Calculated properties

Ti3MoSi2 (#123); DFT-r2SCAN; electrical resistivity at 300 K: 70 uOhm cm